Simulation summary

crystal & symmetry & case & functional & remark & result \\
\hline
O vacancy with added H and F near the interface of orthorhombic Hf0.5Zr0.5O2(100) on amorphous SiO2 & - & in orthorhombic Hf0.5Zr0.5O2, 0.7 Å from interface 1 & HISS & one site in one model; shallow levels aren't counted; its depth differs with its charge & preferred charge state with E_F at the top of the valence band of orthorhombic Hf0.5Zr0.5O2 2 e; thermodynamically stable charge state at E_F = E_CBM of orthorhombic Hf0.5Zr0.5O2 -2 e \\
amorphous oxide of Ga and Zn in the atomic ratio 2:1 & - & O atom (bonded to 2 Ga and 1 Zn at 1.81 to 1.92 Å), melt-quench model no. 7, without defects & r²SCAN with semicore states & such values missed their lab check; a learned potential made the glass & C_Q(¹⁷O) 5.97 MHz \\
bare Si(100) slab with p(2×2) dimer buckling & - & surface Si atom (bonded to H and 3 Si; 0.2 Å below the adsorbate-free surface's top heavy atom) beside reacted SiH2(NHtBu)2 (split into C8H21N2Si (on Si) and H (on Si)), 0.42 nm⁻² coverage & PBEsol ΔSCF on r²SCAN+rVV10 geometries & its lab check passed, but had no case like this; other products may be lower & Si 2p3/2 BE (vs. E_vac of the adsorbate-free surface, one-point calibration to experiment) 104.19 eV; XPS chemical shift of Si 2p3/2 from the substrate component -0.15 eV \\
(2×1)-reconstructed Si0.5Ge0.5(100) surface with each dimer atom terminated by one fluorine atom & - & etch step (*GeF)(*Si)2SiF + HF(g) → (*Si)2SiF2 + *GeHF (HF breaking the Si-Ge dimer bond), central Si, starting bonds to F/Si/Si/Ge = 1.60/2.35/2.36/2.47 Å, dissociation of the 2.47 Å bond, 1.22 nm² per cell & transition-state theory on HSE06-D3(BJ)//r²SCAN+rVV10 & r2SCAN+rVV10 missed its lab check on barriers; one random arrangement of the alloy & log10 k (k in s⁻¹, reaction from the adsorbed state, 25 °C) -11.1; log10 k (k in s⁻¹, reaction from the adsorbed state, 250 °C) -0.9; log10 k (k in s⁻¹, reaction from the adsorbed state, 600 °C) 4.6 \\
the aqueous cleavage of the In-P bond of In(OH)2(H2O)-PH2 (a cluster model of InP) by acetic acid & - & 3 further explicit waters, etchant at 1 mol/L, a path on which the metal first binds the new group & LC-ωPBE-D3(BJ)/SMD//B3LYP-D4 & this method missed its lab check; includes the metal's uptake of water; the metal may hold too few waters & G(TS4) − G(separated reactants) for In-O cleavage at 25 °C -4.2 kJ/mol; Gibbs energy of I4 with respect to the separated reactants at 25 °C, intact-bond species with a new non-water group on the metal -11.8 kJ/mol; ΔG of TS5 (In–P cleavage) vs. separated reactants at 25 °C -3.5 kJ/mol; ΔG(separated reactants → product complex) at 25 °C -16.5 kJ/mol \\
Co diffusion along the (11-21)[1-100] symmetric tilt grain boundary in hcp Ru & - & - & RPBE & the same calculation in r2SCAN missed its lab check & Co–V pair migration energy along [1-100] (Ru sites) 1.38 eV; Co–V pair migration energy along [11-2-6] (Ru sites) 1.38 eV \\
wurtzite GaN & P63mc, #186 & Mn replacing Ga next to a F interstitial defect, charge +2, spin 1/2, about Cs symmetry, nucleus: N with 1 Mn at 1.56 Å and 1 Ga at 2.03 Å, 1.56 Å from the atom with the most spin & r²SCAN on HSE06 geometries & may be spin-contaminated; in a test radical the isotropic part was over 25% off the all-electron value & isotropic ¹⁴N hfcc -24.6 MHz; nitrogen-14 anisotropic hyperfine parameter (A∥ − a)/2 -15.1 MHz \\
InAlP2:Cd (P-4m2, 12.5% of Al sites, [Cd] = 1.4×10²¹ cm⁻³) & - & ordered alloy, neutral dopants in a periodic supercell, undoped r2SCAN lattice parameters, without SOC & LAK on r²SCAN geometries & the same calculation in HSE06 missed its lab check & calculated E_g(doped) − E_g(undoped), taken between host-like band edges -0.021 eV \\
monoclinic ZrO2 & P21/c, #14 & C replacing O next to Cl replacing O, charge +3, on the O site with 3 Zr at 2.05 to 2.16 Å, atom: Zr with 5 O at 2.04 to 2.21 Å, 1 Cl at 2.45 Å and 1 C at 2.52 Å, 2.2 Å from the defect & PBEsol ΔSCF on r²SCAN geometries & such values missed their lab check, which had only other elements & Zr 3d core-level shift (CLS) referenced to the ideal bulk crystal 0.15 eV \\
rupture of the Si–Si bond in SiHF2-SiH3 (a cluster representing silicon) by hydrolysis in aqueous medium with H3PO4 as promoter & - & 3 additional explicit water molecules, 1 M etchant, associative mechanism & ωB97M-V/C-PCM//B3LYP-D4 & this method missed its lab check; the change with temperature is unreliable & log10 of the pseudo-first-order Eyring rate constant per bond in s⁻¹ at 80 °C and 1 mol/L etchant -5.2; log10 of the pseudo-first-order Eyring rate constant per bond in s⁻¹ at 160 °C and 1 mol/L etchant -3.7 \\
Si (Fd-3m) with Zn on 1.56% of the Si sites (7.7×10²⁰ cm⁻³) & - & periodic array of neutral dopants, at the undoped r2SCAN lattice, no spin-orbit coupling & TASK on r²SCAN geometries & the same calculation in HSE06 missed its lab check & conductivity effective mass of the undoped host with the same number of holes in the rigid-band model 0.362 m_0; unscreened ħω_p (undoped host, rigid bands, same hole concentration) 2.43 eV \\
reaction Ni(dmap)2* → Ni(CH3N(CH3)CHCH(CH3)O)(dmap)* + H* on Ni/Si-terminated NiSi(111) precovered with 1.3 dmap per nm² & - & 1.54 nm² cell, dmap: 1-dimethylamino-2-propoxide & r²SCAN+rVV10//rev-vdW-DF2 & the same calculation in rev-vdW-DF2 missed its lab check on clean surfaces' barriers; the clean surface was searched harder than the layer; further bonds break past the saddle & change in transition-state energy from the clean surface, with both energies relative to the gas 0.14 eV \\
non-crystalline In–Ga–Zn oxide with [In]:[Ga]:[Zn] = 4:1:1 & - & In atom (bonded to 4 O; to 5 O without the defect; 2.48 Å from the defect) at an O vacancy holding two H (charge +2; as one H on metal and a hydroxyl; the missing O was bonded to 4 In; nearest metals In at 2.1 Å, In at 2.3 Å, In at 2.5 Å, In at 2.6 Å and Ga at 3.3 Å) & HSE06 on r²SCAN geometries & such values missed their lab check, which had only other elements; a learned potential made the glass & C_Q(¹¹⁵In) -291 MHz \\
surface reaction CH3C(CH2)CH3_ads → CH3C(CH)CH3_ads + H_ads on single-crystal Ni(111) & - & - & harmonic transition-state theory on optB88-vdW//rev-vdW-DF2 & the same calculation in rev-vdW-DF2 missed its lab check on barriers & log10 k_f(200 °C) in s⁻¹ 7.6; log10 k_f(300 °C) in s⁻¹ 8.6; log10 k_f(400 °C) in s⁻¹ 9.3; base-10 logarithm of the per-site reverse rate constant in s⁻¹ at 300 °C and unit coverages 8.0; log₁₀ of the surface reaction probability per collision from the gas phase at 300 °C -0.2 \\
gaseous IrH(CH3O)Cl3 & - & - & PBE0-D3(BJ)//ωB97X-D3(BJ) & the singlet is spin-contaminated, so the true gap may be twice this; strong spin-orbit coupling is left out & E(singlet) − E(triplet) 15.7 kJ/mol \\
Zr(NEtMe)4 adsorbed on a free monolayer of WS2 & - & not dissociated, surface concentration 0.72E14 cm-2 & r²SCAN+rVV10 & not checked against measurements & E_ad (negative values indicate attraction to the surface) -0.87 eV \\
amorphous In-Ga oxide (In:Ga = 1:2) & - & Ga atom (bonded to 4 O; 2.88 Å from the defect) at an O vacancy holding one H (charge -1; as H on metal; the missing O was bonded to 3 Ga; nearest metals Ga at 1.6 Å, In at 2.2 Å, Ga at 2.3 Å, Ga at 2.9 Å and Ga at 3.4 Å) & HSE06 on r²SCAN geometries & such values missed their lab check; a learned potential made the glass; metals trap two of the electrons, and in HSE06 such forms are almost never as stable as charge +1 & ⁷¹Ga quadrupolar coupling constant C_Q 15.4 MHz \\
bulk solid phase of CuCl & F-43m & etch reaction CuCl(s) + H(Me2amd)(g) → Cu(Me2amd)(g) + HCl(g) (Me2amd = N,N'-dimethylacetamidinate) & HSE06-D3(BJ)//r²SCAN+rVV10 & only r2SCAN+rVV10 has a lab check's verdict & overall ΔE per removed atom 3.58 eV \\
gaseous TiCl4(PH3)⁻ & - & doublet, in loosely held pieces, anion of: tetrachloro(phosphine)titanium & ωB97X-D3(BJ) & - & q_Hirshfeld(Ti) 0.26 e; Hirshfeld net atomic charge on each chlorine -0.31 e; Ti Hirshfeld spin population 0.89; integrated spin density on each Cl atom (Hirshfeld partitioning) 0.03 \\
otherwise hydrogen-covered germanium (001)-(2×1) surface & - & reaction F* + H* → HF(g) (recombinative desorption) at neighbouring atoms of two dimers in one row (Ge-F and Sn-H), surface cell area 2.56 nm² & HSE06-D3(BJ)//r²SCAN+rVV10 with a ωB97M-V cluster correction & r2SCAN+rVV10 missed its lab check on barriers & activation energy 1.84 eV; ΔE‡_rev (adsorbed products) 0.52 eV; max(E_j − E_i) over all states i and later states j of the reaction path, including the desorbed state 1.84 eV \\
aqueous acid hydrolysis with H3O⁺ of the Sn–O bond of SnF3–OSi(OH)3 (cluster model of Sn silicate) & - & hydrolysis reaction, 3 additional explicit waters, etchant concentration 1 mol/L & ωB97M-V/SMD//B3LYP-D4 & this method missed its lab check; includes the metal's uptake of water; the metal may hold too few waters; forms with a further bridge, which can be much lower, were left out & free energy of the pre-reaction complex with respect to the isolated reactants at 25 °C -85.7 kJ/mol; ΔG‡ (Sn–O cleavage, 25 °C, vs. separated reactants) -39.0 kJ/mol; ΔG(separated reactants → product complex) at 25 °C -81.0 kJ/mol \\
the transition state of the gas-phase ligand exchange SiCl(CH3)3 + GeH4 → SiHCl(CH3)2 + GeH3CH3 & - & singlet path & ωB97X-D3(BJ) & - & length of the Si-C bond being cleaved 2.11 Å; Mayer bond order of the scissile silicon–carbon bond 0.65; length of the Ge-H bond being cleaved 1.90 Å; Mayer bond order of the scissile germanium–hydrogen bond 0.29; incipient Si–H bond distance 1.62 Å; Mayer bond order of the forming Si-H bond 0.58 \\
CuAu-type InGaAs2 & - & C replacing As next to Sn replacing In, In/Ga ordered on alternating (001) planes (real alloy mostly random), charge state 0, Cs symmetry & HSE06 at r²SCAN's lattice & - & C–Ga separation averaged over 2 neighbours of the defect's carbon atom (64-site supercell, single-k-point sampling) 2.083 Å \\
Mg-Ta co-doped wurtzite GaN with 4.17% Mg and 2.08% Ta on the cation sites & - & zero pressure, single Ga45Mg2TaN48 SQS realization, lowest switching path found with all atoms free to move independently, 48 f.u. & r²SCAN+rVV10 & not checked against measurements & transition-state energy for polarization switching, relative to the initial polar state 114.6 meV per formula unit \\
dissociation of adsorbed NH3 to adsorbed NH2 and H on Mo(110) with 1.7 preadsorbed acetylacetonate ligands per nm² & - & 1.75 nm² cell, acac: acetylacetonate & harmonic transition-state theory on optB88-vdW//rev-vdW-DF2 & the same calculation in rev-vdW-DF2 missed its lab check on clean surfaces' barriers; the search may have missed a lower arrangement of the layer; any barrier to entering the layer is left out & log10 of the reactive sticking probability at 300 °C, assuming no blocking by the layer -1.8 \\
m-HfO2 & - & Pb replacing Hf, charge +1, spin 1/2, about C1 symmetry, nucleus: O with 3 Hf at 2.05 to 2.13 Å, 2.66 Å from the atom with the most spin & DD-PBE0 on HSE06 geometries & the sign means little, as η is near 1 & ¹⁷O quadrupole coupling constant 0.56 MHz \\
reaction 13 Al(CH3CH(CH2)CH3)3(g) + 9 Cu(P(CH3)3)(acac)(g) → Cu9Al4(s) + 9 Al(CH3CH(CH2)CH3)2(acac)(g) + 21 CH3C(CH2)CH3(g) + 9 P(CH3)3(g) + 21/2 H2(g) & - & acac: acetylacetonate & CCSD(T) with measured sublimation enthalpies and rev-vdW-DF2's formation energy of the solid & - & ΔH(298 K) of reaction -8.58 eV \\
bare Ge(100), with buckled dimers (p(2×2)) & - & reaction TiCl3* → TiCl2* + Cl* (further dissociation; following TiCl4 → TiCl3* + Cl*; the grafted Ti is bonded to two Ge of the surface), 1.28 nm² cell & r²SCAN+rVV10 & - & TS distance between the Cl and Ge atoms that become bonded 2.27 Å; transition-state interatomic distance of the Ti–Cl bond broken in the reaction 3.15 Å; lower bound on the imaginary vibrational wavenumber of the transition state 71 cm⁻¹ \\
HfSiO4 & I41/amd & La on Hf's site next to a vacancy of O, charge +2, spin 1/2, about C1 symmetry, nucleus: La with 7 O at 2.28 to 2.44 Å, part of the defect, 4.83 Å from the atom with the most spin & PBEsol on HSE06 geometries & the defect's images may have set the spin's place & integrated spin magnetization in the atom's Voronoi volume 0.007 electrons \\
bare InAs(110) surface & - & etch step SF4(g) → 2 F (each on 1 In) + SF2 (on 1 As) (SF4 breaking its S-F bond), surface unit cell of 1.57 nm² & transition-state theory on RPBE//r²SCAN+rVV10 & not checked against measurements; the saddle may be that of another motion & log10 of the rate per empty site in s⁻¹ for gas-phase reactant at 1 Torr crossing the barrier at 25 °C -3.8; log10 of the rate per empty site in s⁻¹ for gas-phase reactant at 1 Torr crossing the barrier at 250 °C -1.8; log10 of the rate per empty site in s⁻¹ for gas-phase reactant at 1 Torr crossing the barrier at 600 °C -0.5 \\
Si-O bond cleavage in the Si(OH)3-OCH3 cluster model of deposited SiO2 by H3PO4 in aqueous solution & - & 3 additional explicit water molecules, 1 M etchant, associative mechanism & ωB97M-V/SMD//B3LYP-D4 & this method missed its lab check; the change with temperature is unreliable & Δ‡G at 80 °C (greatest increase from the reactants or any preceding local minimum) 79.1 kJ/mol; log10 of the pseudo-first-order Eyring rate constant per bond in s⁻¹ at 80 °C and 1 mol/L etchant 1.2; Δ‡G at 160 °C (greatest increase from the reactants or any preceding local minimum) 97.0 kJ/mol; log10 of the pseudo-first-order Eyring rate constant per bond in s⁻¹ at 160 °C and 1 mol/L etchant 1.3 \\
C & Fd-3m & Na on C's site, net spin 2 μB at charge +1 and 3 μB at charge 0, in a metastable form at charge +1 & HSE06 & may be a broken-symmetry spin state; such values missed their lab check & emission bandwidth at 0 K for electron capture by a center of charge +1 0.16 eV; FWHM at 0 K of the luminescence from hole capture by a centre of charge 0 0.17 eV \\